Simulation summary

At the DFT (r2SCAN) level, Al substituting for Sc at the Σ3 (112)[1-10] symmetric tilt grain boundary in L1_2 Al3Sc (most stable position, 1 antisite/1.64 nm²) shows a shortest Al-Al distance from the antisite atom of 2.83 Å, a shortest Al-Sc distance from the antisite atom of 2.88 Å, a Bader charge of the Al antisite atom of -0.22 e and a Voronoi volume of the Al antisite atom of 18.7 Å³.